formula & symmetry & case & method & result \\
\hline
downeyite (selenious anhydride) & - & (001) plane strained biaxially by -1% & rVV10 & strain energy E$_s$ 0.598 meV atom⁻¹; half-trace of the in-plane stress tensor (compression negative) -0.653 GPa \\
yttrium monoaluminate & R$\bar{3}$c, #167 & +2.4% biaxial (0001) strain at constant perpendicular cell length & PET-MAD-S 1.6 (machine-learned potential) & strain energy E$_s$ 19.03 meV atom⁻¹; half-trace of the in-plane stress tensor (compression negative) 11.87 GPa \\
hexagonal Pd$_2$Ge & P$\bar{6}$2m, #189 & (0001) plane strained biaxially by +3% & SevenNet-l3i5 (machine-learned potential) & strain energy E$_s$ 3.488 meV atom⁻¹; half-trace of the in-plane stress tensor (compression negative) 1.080 GPa \\
ordered In$_{0.6}$Al$_{0.4}$P$_{0.8}$Sb$_{0.2}$ & Imm2, #44 & under uniaxial strain of +1.6% in the [100] direction, other dimensions fixed & r2SCAN meta-GGA & strain energy E$_s$ 2.500 meV atom⁻¹; σ (uniaxial, tension positive) 1.963 GPa \\
Sr4SnTe5 & I4/mmm & +0.75% uniaxial strain along [001] & r2SCAN meta-GGA & strain energy E$_s$ 0.524 meV atom⁻¹; σ (uniaxial, tension positive) 0.599 GPa \\
Al$_5$GaPAs$_5$ & P3m1, #156 & (0001) plane strained biaxially by +1.2% & SCAN & strain energy E$_s$ 3.622 meV atom⁻¹; half-trace of the in-plane stress tensor (compression negative) 2.100 GPa \\
antifluorite dilithium oxide & - & +2.4% biaxial (110) strain at constant perpendicular cell length & r2SCAN-L & strain energy E$_s$ 6.428 meV atom⁻¹ \\
GaBP$_2$ & R3m, #160 & +1.5% uniaxial deformation along [1$\bar{1}$00] & r2SCAN+D3(BJ) & strain energy E$_s$ 2.157 meV atom⁻¹; σ (uniaxial, tension positive) 2.959 GPa \\
CsFrAt$_2$ & P4/mmm, #123 & (001) plane strained biaxially by +1.6% & optB86b-vdW & strain energy E$_s$ 1.979 meV atom⁻¹; half-trace of the in-plane stress tensor (compression negative) 0.394 GPa \\
AgLaOSe & P4/nmm, #129 & +2% uniaxial deformation along [001] & r2SCAN+D3(BJ)-ATM & strain energy E$_s$ 1.544 meV atom⁻¹; σ (uniaxial, tension positive) 1.264 GPa \\
Ga$_2$BP$_3$ & P3m1, #156 & -1.2% uniaxial deformation along [0001] & PET-OMat-S (machine-learned potential) & strain energy E$_s$ 1.644 meV atom⁻¹; σ (uniaxial, tension positive) -2.467 GPa \\
lithium hexahydridoplatinate(IV) & Fm$\bar{3}$m, #225 & +3.6% biaxial (001) strain at constant perpendicular cell length & DFT (PBEsol) & strain energy E$_s$ 4.551 meV atom⁻¹; half-trace of the in-plane stress tensor (compression negative) 2.585 GPa \\
AlAgZr$_2$ & P4/mmm, #123 & under uniaxial strain of +1.5% in the [110] direction, other dimensions fixed & EAM (force field) & strain energy E$_s$ 1.665 meV atom⁻¹; σ (uniaxial, tension positive) 1.724 GPa \\
Zn$_2$MgS$_3$ & P3m1, #156 & (0001) plane strained biaxially by +1% & DFT (PBEsol) & strain energy E$_s$ 1.303 meV atom⁻¹; half-trace of the in-plane stress tensor (compression negative) 1.325 GPa \\
ordered Sr$_{0.25}$Ca$_{0.75}$S & P4/mmm, #123 & +1.5% uniaxial deformation along [110] & vdW-DF2 & strain energy E$_s$ 1.804 meV atom⁻¹; σ (uniaxial, tension positive) 1.424 GPa \\
ordered Ga$_{0.5}$Al$_{0.5}$As$_{0.75}$Sb$_{0.25}$ & C2, #5 & (001) plane strained biaxially by -1% & PET-OMAD-S+D3(BJ) (machine-learned potential) & strain energy E$_s$ 1.748 meV atom⁻¹; half-trace of the in-plane stress tensor (compression negative) -1.191 GPa \\
Ga3VO7 & R3m & +1% biaxial strain in the (11-20) plane & PET-OMat-S (machine-learned potential) & strain energy E$_s$ 1.602 meV atom⁻¹; half-trace of the in-plane stress tensor (compression negative) 2.049 GPa \\
chalcopyrite CuGaSe2 & I-42d & -1.6% uniaxial strain along [100] & DFT (PBEsol) & strain energy E$_s$ 0.906 meV atom⁻¹; σ (uniaxial, tension positive) -0.831 GPa \\
AlIn$_2$AsSb$_2$ & I$\bar{4}$m2, #119 & +4.5% biaxial (001) strain at constant perpendicular cell length & r2SCAN meta-GGA & strain energy E$_s$ 40.70 meV atom⁻¹; half-trace of the in-plane stress tensor (compression negative) 4.195 GPa \\
Al3P2As & I-4m2 & +1% biaxial strain in the (001) plane & DFT-LDA & strain energy E$_s$ 1.585 meV atom⁻¹; half-trace of the in-plane stress tensor (compression negative) 1.194 GPa \\
SrCaS2 & R-3m & +3% biaxial strain in the (10-10) plane & r2SCAN meta-GGA & strain energy E$_s$ 14.90 meV atom⁻¹; half-trace of the in-plane stress tensor (compression negative) 3.102 GPa \\
PdNaCsH$_2$ & I4mm, #107 & +1.5% biaxial (001) strain at constant perpendicular cell length & DFT-LDA & strain energy E$_s$ 1.357 meV atom⁻¹; half-trace of the in-plane stress tensor (compression negative) 0.692 GPa \\
dinickel orthosilicate spinel & - & (110) plane strained biaxially by -1.6% & rigid-ion Morse (force field) & strain energy E$_s$ 6.045 meV atom⁻¹; half-trace of the in-plane stress tensor (compression negative) -6.519 GPa \\
ordered LiSn$_{0.5}$Ge$_{0.5}$Se$_{1.5}$S$_{0.5}$ & Cm, #8 & (100) plane strained biaxially by +0.8% & r2SCAN meta-GGA & strain energy E$_s$ 0.687 meV atom⁻¹; half-trace of the in-plane stress tensor (compression negative) 0.565 GPa \\
Ga$_2$AgLiTe$_4$ & I$\bar{4}$, #82 & +3.6% uniaxial deformation along [110] & DFT (PBEsol) & strain energy E$_s$ 4.504 meV atom⁻¹; σ (uniaxial, tension positive) 1.339 GPa \\
ordered Hg$_{0.25}$Zn$_{0.75}$Se$_{0.5}$Te$_{0.5}$ & R3m, #160 & +1% uniaxial deformation along [1$\bar{1}$00] & r2SCAN+D3(BJ) & strain energy E$_s$ 0.489 meV atom⁻¹; σ (uniaxial, tension positive) 0.591 GPa \\
Pb$_3$Mg$_2$S$_3$Se$_2$ & R$\bar{3}$m, #166 & (10$\bar{1}$0) plane strained biaxially by -1% & DFT-LDA & strain energy E$_s$ 1.694 meV atom⁻¹; half-trace of the in-plane stress tensor (compression negative) -1.172 GPa \\
ordered AlP$_{0.8}$Sb$_{0.2}$ & R3m, #160 & (0001) plane strained biaxially by -0.5% & r2SCAN meta-GGA & strain energy E$_s$ 0.655 meV atom⁻¹; half-trace of the in-plane stress tensor (compression negative) -0.902 GPa \\
Sn$_2$ScLiO$_6$ & R3, #146 & +1.2% uniaxial deformation along [0001] & N12 & strain energy E$_s$ 0.810 meV atom⁻¹; σ (uniaxial, tension positive) 2.233 GPa \\
TaAlPb$_2$O$_6$ & Fm$\bar{3}$m, #225 & -3% biaxial (001) strain at constant perpendicular cell length & DFT-LDA & strain energy E$_s$ 34.79 meV atom⁻¹; half-trace of the in-plane stress tensor (compression negative) -17.02 GPa \\
BSi2P & I-42d & +2.4% uniaxial strain along [100] & DFT (PBEsol) & strain energy E$_s$ 4.874 meV atom⁻¹; σ (uniaxial, tension positive) 4.532 GPa \\
magnesium metastannate & P2$_1$/m, #11 & -2.4% uniaxial deformation along [010] & BEEF-vdW & strain energy E$_s$ 5.114 meV atom⁻¹; σ (uniaxial, tension positive) -4.908 GPa \\